Simulation summary

At the PBE level, rock-salt ZrC (Fm-3m) shows a DOS within ~0.2 eV of E$_{F}$ of 0.153 states/eV per atom and a ⟨v$_{F}$⟩ of 5.581 10⁵ m/s.
According to PBE, orthorhombic Sr$_{2}$BiTaO$_{6}$ (Pmm2) (remark: doubtful) has an orientationally averaged effective hole mass (harmonic average) of 1.089 mₑ.
At the LDA level, monoclinic ZnV$_{2}$O$_{6}$ (zinc metavanadate) (C2/m) (+1.6% (100) biaxial strain) (remark: doubtful: this method may have relaxed the cell to another structure than the given one) shows a calculated direct band gap of 2.307 eV.
At the PBEsol level, AgGaSe2 (P3m1) (on the lattice of AgInSe2) shows an average nearest-neighbor distance ⟨d$_{NN}$⟩ of 2.504 angstrom and a ⟨d$_{NN}$⟩ (Ga site, 4-fold coordination) of 2.594 angstrom.
At the PET-MAD-S 1.6+D3(BJ) (machine-learned potential) level, tetragonal TiWO$_{5}$ (I4mm) (at 1.5 GPa) shows an atomic volume of 16.9 Å³ per atom.
According to WC, trigonal Mg$_{6}$S$_{2}$Se$_{3}$Te (P3m1) (remark: doubtful: it includes the strain energy of another functional's geometry) has a ΔH$_{f}$ of -1.21 eV per atom.
According to PBE0@PBE, orthorhombic GaAl$_{2}$P$_{3}$ (C222) (-2% (010) biaxial strain) has a calculated direct band gap of 2.734 eV.
According to PBE, tetragonal ordered ZnS$_{0.5}$Se$_{0.5}$ (P-4m2) has a calculated direct band gap of 1.668 eV.